[DFT-PBEsol] VZn (P21/m): bulk modulus = 155 GPa
[DFT-HSE06] Ni₂IrGe₄ (R3̄m, no. 166): bulk modulus = 146 GPa
[PET-OMat-S (machine-learned potential)] Au₂ReTi₃ (P4/mmm, no. 123): bulk modulus = 155 GPa
[PET-OMAD-S (machine-learned potential)] MoSi2-type Al₂Fe: bulk modulus = 147 GPa
[GFN1-xTB (tight binding)] SnSi5C6 (Pmm2): bulk modulus = 196 GPa
[PET-OMat-S (machine-learned potential)] RhKTe₂ (R3̄m, no. 166): bulk modulus = 40 GPa
[DFT-PBEsol] ZnIr₂La₂ (Immm, no. 71): bulk modulus = 114 GPa
[PET-OMAD-S+D3(BJ) (machine-learned potential)] Ti2Sn3S7Se3 (P3m1): bulk modulus = 47 GPa